DFT results

| Crystal | Symmetry | Method | Enthalpy of formation [eV atom⁻¹] |
|---|---|---|---|
| BaZnGa | P63/mmc | r²SCAN | -0.37 |
| Be₂CaO₆Te | No. 148 | r²SCAN | -2.33 |